Simulation summary

* Si(100)-(2×1), with one Br on each dimer atom, after replacing 6.8 Br per nm² by F, 1.18 nm² cell: r²SCAN+rVV10 average Bader charge, before surface modification, on surface Si atoms that receive 1 added F 0.64 e, mean Bader charge of surface Si bonded to 1 added F, after modification 0.89 e, initial mean bond distance to back-bonded Si neighbours, intact bonds, for surface Si that takes up 1 added F 2.375 Å, dbb(Si–Si), mean over intact back bonds, after modification, surface Si bonded to 1 added F 2.377 Å
* baddeleyite-type hafnium oxide, Sc_Hf-N_O pair, charge +1, spin 1/2, on the O site with 3 Hf at a mean 2.08 Å, about C1 symmetry, nucleus: Hf with 7 O at 2.03 to 2.25 Å, 3.09 Å from the atom with the most spin: DD-PBE0 on HSE06 geometries spin density integrated over the atom's Voronoi cell 0.010 electrons